Calculated properties

formula	symmetry	method	result
NaYSSe	R3m	PET-OMat-S (machine-learned potential)	formation energy -1.8 eV/atom
Na2LiNb3O6	Cm	r2SCAN	volume 11 Å³/atom
TiWIr6	P4/mmm	PET-OMat-S (machine-learned potential)	formation energy -0.6 eV/atom
AuZn2Al	I-4m2	r²SCAN+SOC	formation energy -0.1 eV/atom